First-principles data

amorphous In-Ga-Zn oxide (In:Ga:Zn = 2:3:1), O atom (bonded to 3 In and 1 Zn at 2.13 to 2.22 Å), defect-free, quenched sample 1 by LAK on r2SCAN geometries (remark: such values missed their lab check; a learned potential made the glass) => ¹⁷O quadrupole coupling constant (C_Q) 2.32 MHz
As substituting for Si at the coincidence interface of B20 CoSi(001) with Ti-terminated TiN(111), substituting for Si 1.1 Å from the interface plane, one solute atom per 1.15 nm², matched at 6:15 surface cells, rotated by 0°, TiN strained by 1.5% and -2.4% by r2SCAN (remark: not checked against measurements; an idealized interface, with no sites tried inside the TiN; the host has moments that may be an artifact; the interface was relaxed in a higher electronic state) => segregation energy relative to a substitutional site in bulk CoSi (negative = favorable segregation) -0.80 eV